bare Al(111), C atom (in CH3; bonded to 3 H, and to Al of the surface) of the adsorbed product of the step GaMe3 → GaMe2* + Me*, coverage 0.91 per nm² / RPBE ΔSCF on r2SCAN+rVV10 geometries (remark: not checked against measurements; the product may have lower forms) / core-level C 1s binding-energy shift (relative to C bonded to 3 H and Ga in gaseous GaMe3, after adding the adsorbate-free surface's work function) -2.45 eV
zinc-blende InP (space group F-43m), C on P's site next to a vacancy of P, charge 0, atom: C with 4 In at 2.18 to 2.26 Å, part of the defect / PBEsol ΔSCF on r2SCAN geometries (remark: such values missed their lab check; one k-point can split like atoms by about 0.3 eV) / core-level C 1s binding-energy shift (relative to C on P's site at charge -1) 0.37 eV
fluorine-passivated Si(100)-2×1 surface with a single F on every dimer atom, C atom (in C6H15O3Si; bonded to 2 H, O and C; one of 3 alike) of reacted Si(OEt)4 (split into C6H15FO3Si (with F from the slab, with no bond to the surface) and C2H5O (on Si)), adsorbed at an areal density of 0.85/nm² / HSE06 ΔSCF on r2SCAN+rVV10 geometries (remark: not checked against measurements; other products may be lower) / core-level C 1s binding-energy shift (relative to C bonded to 2 H, O and C in gaseous Si(OEt)4) 0.06 eV
monoclinic HfO2(-111) fluorinated to 18.3 F atoms/nm², C atom (bonded to 3 H and C) of intact adsorbed EtCOOH, adsorbed at an areal density of 0.76/nm² / HSE06 ΔSCF on r2SCAN+rVV10 geometries (remark: not checked against measurements; the surface is metastable, as it has a lower form; a bond of the surface opens) / core-level C 1s binding-energy shift (relative to C bonded to 3 H and C in gaseous EtCOOH) 0.07 eV
α-Al2O3 (0001) (hydroxylated, bridging OH: 15.3 nm⁻²), C atom (bonded to 3 H and C; one of 5 alike) of intact adsorbed Ta(OEt)5, adsorbed at an areal density of 0.73/nm² / HSE06 ΔSCF on r2SCAN+rVV10 geometries (remark: not checked against measurements) / core-level C 1s binding-energy shift (relative to C bonded to 3 H and C in gaseous Ta(OEt)5) -0.90 eV
β-Si3N4(0001) with 6.0 NH2 and 6.0 NH per nm², C atom (in C8H20N3W; bonded to 3 H and C; one of 6 alike) of the adsorbed product of the step N-W(NtBu)2(NMe2)* + NH3 → N-W(NtBu)2(NH2)* + HNMe2 (earlier: W(NtBu)2(NMe2)2 binds at N-H and loses NMe2 as HNMe2), coverage 0.67 per nm² / HSE06 ΔSCF on r2SCAN+rVV10 geometries (remark: not checked against measurements; the product may have lower forms) / core-level C 1s binding-energy shift (relative to C bonded to 3 H and C in gaseous W(NtBu)2(NMe2)2) -0.91 eV
OH/H-terminated Si0.5Ge0.5(100) (OH on Si and H on Ge of each dimer, alternating sides along the row), C atom (in C4F6; bonded to 2 C and F) of reacted hexafluorobutadiene (inserted into a surface Ge-Si bond), adsorbed at an areal density of 0.82/nm² / r2SCAN ΔSCF on r2SCAN+rVV10 geometries (remark: not checked against measurements; one random arrangement of the alloy; other products may be lower; less sure, as electrons probably drifted into a level that the hole pulls down) / core-level C 1s binding-energy shift (relative to C bonded to 2 C and F in gaseous C4F6) -2.07 eV / final-state (screening) part of the C 1s shift (relative to C bonded to 2 C and F in gaseous C4F6) -1.74 eV
hydroxylated α-cristobalite SiO2(101) (single silanols, 4.9 OH/nm²), C atom (in C4H10AlO3; bonded to 2 H, C and Al) of the adsorbed product of the step O-AlEt2* + O3 → O-AlEt(OOOEt)* (earlier: AlEt3 monomer binds at O-H and loses Et as C2H6), adsorbed at an areal density of 0.61/nm² / PBEsol ΔSCF on r2SCAN+rVV10 geometries (remark: not checked against measurements; the product may have lower forms) / core-level C 1s binding-energy shift (relative to C bonded to 2 H, C and Al in gaseous AlEt3) -0.41 eV
adsorbate-free Rh(111), C atom (in CH3; bonded to 3 H, and to 3 Rh of the surface) of the adsorbed product of the step NMe2* → NMe* + CH3* (earlier: NMe2 is adsorbed alone), adsorbed at an areal density of 1.01/nm² / r2SCAN ΔSCF on r2SCAN+rVV10 geometries (remark: not checked against measurements; the product may have lower forms) / core-level C 1s binding-energy shift (relative to C bonded to 3 H and N in gaseous HNMe2, after adding the adsorbate-free surface's work function) -2.23 eV / initial-state part of the C 1s shift (relative to C bonded to 3 H and N in gaseous HNMe2, after adding the adsorbate-free surface's work function) 1.67 eV / final-state (screening) part of the C 1s shift (relative to C bonded to 3 H and N in gaseous HNMe2, after adding the adsorbate-free surface's work function) -3.90 eV
bare amorphous InGaZnO4, C atom (bonded to H and 2 C; one of 3 alike) of adsorbed InCp (with a ligand detached from its metal), coverage 0.86 per nm² / PBEsol ΔSCF on r2SCAN+rVV10 geometries (remark: not checked against measurements; one small patch, and a learned potential made the glass; partly dissociated, with a bond stretched by over 18%) / core-level C 1s binding-energy shift (relative to C bonded to H, 2 C and In in gaseous InCp) -0.16 eV
4H-SiC (space group #186), Be(Si)-F(C) pair, 4H polytype, charge +1, on the C site with 4 Si at 1.89 Å and the Si site with 4 C at 1.89 to 1.90 Å, atom: C with 1 Be at 1.80 Å and 3 Si at 1.84 to 1.85 Å, 1.8 Å from the defect / r2SCAN ΔSCF (remark: such values missed their lab check) / core-level C 1s binding-energy shift (relative to the same site in the perfect crystal) -0.48 eV / core-level C 1s binding-energy shift (relative to the mean over C's sites in the perfect crystal) -0.51 eV / initial-state part of the C 1s shift (relative to the same site in the perfect crystal) -0.50 eV / final-state (screening) part of the C 1s shift (relative to the same site in the perfect crystal) 0.02 eV
GaN(10-10) (clean surface), C atom (bonded to H and 2 C, and to N of the surface) of intact adsorbed RuCp2, adsorbed at an areal density of 1.01/nm² / r2SCAN ΔSCF on r2SCAN+rVV10 geometries (remark: not checked against measurements; partly dissociated, with a bond stretched by over 18%) / core-level C 1s binding-energy shift (relative to C bonded to H, 2 C and Ru in gaseous RuCp2) 0.49 eV / initial-state part of the C 1s shift (relative to C bonded to H, 2 C and Ru in gaseous RuCp2) 1.77 eV / final-state (screening) part of the C 1s shift (relative to C bonded to H, 2 C and Ru in gaseous RuCp2) -1.28 eV
bare Mo(110), C atom (bonded to H, C and 2 Co, and to 3 Mo of the surface) of intact adsorbed dicobalt hexacarbonyl tert-butylacetylene, coverage 0.65 per nm² / PBEsol ΔSCF on r2SCAN+rVV10 geometries (remark: not checked against measurements; partly dissociated, with a bond stretched by over 18%) / core-level C 1s binding-energy shift (relative to C bonded to H, C and 2 Co in gaseous CCTBA, after adding the adsorbate-free surface's work function) -1.10 eV
bare rutile SnO2(110), C atom (in C2H3O2; bonded to 3 H and C) of reacted acetic acid (split into C2H3O2 (on Sn) and H (on O)), coverage 0.78 per nm² / HSE06 ΔSCF on r2SCAN+rVV10 geometries (remark: not checked against measurements; other products may be lower) / core-level C 1s binding-energy shift (relative to C bonded to 3 H and C in gaseous AcOH) -0.04 eV
GaAs(110) (clean surface), C atom (bonded to H and 2 O) of intact adsorbed HCOOH, adsorbed at an areal density of 0.74/nm² / HSE06 ΔSCF on r2SCAN+rVV10 geometries (remark: not checked against measurements; less sure, as electrons probably drifted into a level that the hole pulls down) / core-level C 1s binding-energy shift (relative to C bonded to H and 2 O in gaseous HCOOH) -2.00 eV
adsorbate-free W(110), C atom (in C11H10Co2O5; bonded to O and Co, and to 3 W of the surface; one of 3 alike) of the adsorbed product of the step CCTBA → CO* + C11H10Co2O5* (CCTBA dissociates at its Co-C bond), adsorbed at an areal density of 0.88/nm² / PBEsol ΔSCF on r2SCAN+rVV10 geometries (remark: not checked against measurements; the product may have lower forms) / core-level C 1s binding-energy shift (relative to C bonded to O and Co in gaseous CCTBA, a mean over 6 such atoms, after adding the adsorbate-free surface's work function) -3.31 eV